DFT results

## PtTa2 in I4/mmm, #139
revTPSS results
enthalpy of formation: -0.42 eV atom⁻¹

## Sn2Os in I4/mcm, #140, -3% uniaxial strain along [100]
r2SCAN results
calculated band-gap energy: 0.00 eV

## ZnMnLa2As2S2 in P-4m2, #115, +1% biaxial strain in the (100) plane
MVS results
magnetic moment: 0.00 μB per atom

## AlInCl6 in C2, #5, +0.5% uniaxial strain along [100]
HSE06+BSE results
binding energy of the lowest zero-momentum exciton: 1.295 eV
lowest bright exciton energy: 4.280 eV
onset of the high-absorption region (α ≥ 10/μm): 4.232 eV
R at 589 nm: 10.07 %
refractive index at 589 nm: 1.930

## Na2CsSbSe4 in I-42m, #121
mBEEF results
enthalpy of formation: -0.93 eV atom⁻¹

## Rn in P6_3/mmc, #194
rVV10 results
calculated minimum direct band gap: 4.302 eV

## C6H5NSe3 in P2_1/m, #11, at 1 GPa
HSE06+D3(BJ) results
calculated band-gap energy: 1.24 eV

## Ni5AgCo2 in P2, #3, -0.75% biaxial strain in the (001) plane
r2SCAN results
calculated band-gap energy: 0.00 eV

## RbCsH2 in P4/mmm, #123, -2.4% biaxial strain in the (110) plane
PBEsol results
strain along the (110) plane normal: 1.237 %

## Pd2Pt7La3 in R-3m, #166
PET-OMat-S (machine-learned potential) results
isotropic shear modulus μ (Hill approximation): 53.20 GPa
VRH-averaged elastic modulus E: 141.7 GPa
second-order elastic constant C11: 231.3 GPa
second-order elastic constant C12: 110.9 GPa
second-order elastic constant C13: 91.49 GPa
second-order elastic constant C33: 219.0 GPa

## GaAl3Sr2Se8 in Pm, #6
N12 results
atomic volume: 26.3 Å³ per atom

## MnNi2In3 in P4/mmm, at 1.5 GPa
r2SCAN results
calculated band-gap energy: 0.00 eV

## Cd2Ca3Ge4 in C2/m, #12
SevenNet-0 (machine-learned potential) results
minimum optical phonon frequency ω_min at the Γ point (imaginary modes negative): 31.28 cm⁻¹

## Heusler AlCo2Ta, +2% biaxial strain in the (110) plane
MACE-MPA-0 (machine-learned potential) results
energy relative to the unstrained structure: 11.07 meV/atom
mean in-plane stress σ_∥ (positive = tensile): 6.500 GPa

## SnInAu in P4mm, #99, at 4 GPa
PBEsol results
remark: doubtful: the k-mesh, or the interpolation on it, may be too coarse
near-Fermi-level density of states (DOS, window half-width ≈ 0.2 eV): 0.452 states/eV per atom

## C2N2Te3 in Pnma
r2SCAN+D3(BJ) results
remark: without LO-TO splitting
highest phonon wavenumber at q = 0 (without LO–TO splitting): 2167 cm⁻¹